Within transition-state theory on r2SCAN+rVV10, (cyclopentadienyl)tris(dimethylamido)hafnium adsorbed on a-HfO2 surface covered with fluorine at 6.7 atoms/nm² (10 Pa gas pressure, 1.19 nm² cell) (remark: not checked against measurements; one patch of a glass that a learned potential made; the slab has a lower form) is found to have a log10 of the equilibrium site occupancy (fraction of sites) by the intact molecule at 250 °C, neglecting reactions of 0.0.
Within r2SCAN+rVV10, bis(ethylcyclopentadienyl)ruthenium adsorbed on a full inhibitor layer of aniline (bound by aniline → C6H6N* + H*; 1.4 per nm²) on dried non-crystalline SiO2 featuring exposed, strained Si sites and free OH groups at an areal density of 1.4 nm⁻² (cell footprint 1.45 nm²) (remark: not checked against measurements; one patch of a glass that a learned potential made; the slab has a lower form) is found to have an adsorption energy of the intact molecule, negative when bound of -0.97 eV.
Mo(CO)6 adsorbed on a full inhibitor layer of butanethiol (bound by BuSH → C4H9S* + ½ H2; 5.6 per nm²), less one molecule per cell, on clean TiN(100) (10 Pa gas pressure, 1.78 nm² cell) was studied in transition-state theory on optB88-vdW//r2SCAN+rVV10 (remark: not checked against measurements; the reference layer relaxed to a lower form; with estimated vibrations), where its log10 of the equilibrium site occupancy (fraction of sites) by the intact molecule at 250 °C, neglecting reactions equals -8.0.
Within transition-state theory on r2SCAN+rVV10, the reaction [C4H9S]* + MoO2Cl2 → Cl* + [C4H9S]MoO2Cl at a full inhibitor layer of butanethiol (bound by BuSH → C4H9S* + ½ H2; 7.0 per nm²), less one molecule per cell, on bare Rh(111) (0.99 nm² cell, gas at 10 Pa) (remark: not checked against measurements; from a constrained structure, not a true saddle; r2SCAN+rVV10's magnetism here may be an artefact; the reference layer relaxed to a lower form; the top may be a constrained point on the way into the layer; with estimated vibrations) is found to have an Arrhenius parameter E_a for the rate constant from the adsorbed state at 400 °C of 1.63 eV, a log10 of the frequency factor for reaction of the adsorbed molecule in s⁻¹ at 400 °C of 12.6, a log10 of the forward rate constant from the adsorbed state (s⁻¹) at 400 °C of 0.4, a base-10 logarithm of the reverse rate coefficient in s⁻¹ at 400 °C of 12.0 and a log10 of the reactive sticking coefficient at 400 °C of -11.9.
The reaction [C8H17S]* + Hf(NMe2)4 → NMe2* + [C8H17S]Hf(NMe2)3 (Hf(NMe2)4 = tetrakis(dimethylamido)hafnium) at a full inhibitor layer of 1-octanethiol (bound by OctSH → C8H17S* + ½ H2; 6.1 per nm²), less one molecule per cell, on clean W(110) (10 Pa gas pressure, 1.48 nm² cell) was studied in transition-state theory on r2SCAN+rVV10 (remark: not checked against measurements; an inhibitor lifts off the surface, over an unknown barrier; from a constrained structure, not a true saddle; with estimated vibrations), where its log10 of the frequency factor for reaction of the adsorbed molecule in s⁻¹ at 250 °C equals 8.5 and its log10 of the forward rate constant from the adsorbed state (s⁻¹) at 250 °C equals -50.2.
Within r2SCAN+rVV10, the reaction Ru(tmm)(CO)3 → Ru(tmm)(CO)2* + CO* (Ru(tmm)(CO)3 = tricarbonyl(trimethylenemethane)ruthenium) at a full inhibitor layer of isopropanol (bound by iPrOH → C3H7O* + ½ H2; 3.4 per nm²) on clean Cu(111) (cell footprint 1.48 nm²) (remark: not checked against measurements; the inhibitors move aside, over an unknown barrier; the top may be a constrained point on the way into the layer) is found to have an E_TS relative to the separated reactants of 0.55 eV and a TS energy on the inhibited surface relative to that on the uninhibited surface, each at its best site of 1.18 eV.
The reaction MoH2(C5H5)* + H2 → MoH3* + CpH on amorphous Al2O3 with 7.2 OH per nm², carrying the product of O-H* + MoCp2H2 → O-MoH2(C5H5)* + CpH (1.11 nm² cell, gas at 10 Pa) was studied in transition-state theory on optB88-vdW//r2SCAN+rVV10 (remark: not checked against measurements; one patch of a glass that a learned potential made; the slab has a lower form), where its Arrhenius desorption energy E_des of the gaseous product, T = 250 °C equals 2.51 eV and its lg(k_des/s⁻¹) for gaseous product desorption, T = 250 °C equals -5.5.
Within transition-state theory on optB88-vdW//r2SCAN+rVV10, the reaction Cu(hfac)2 → Cu(hfac)* + hfac* (Cu(hfac)2 = bis(hexafluoroacetylacetonato)copper) at a full inhibitor layer of aniline (bound by aniline → C6H6N* + ½ H2; 1.9 per nm²) on clean Ru(0001) (10 Pa gas pressure, 1.57 nm² cell) (remark: not checked against measurements; from a constrained structure, not a true saddle; with estimated vibrations) is found to have a log10(r_net / s⁻¹) per site at 150 °C, competing reactions neglected of 4.1, a log10(r_net / s⁻¹) per site at 250 °C, competing reactions neglected of 4.0 and a log10(r_net / s⁻¹) per site at 350 °C, competing reactions neglected of 4.0.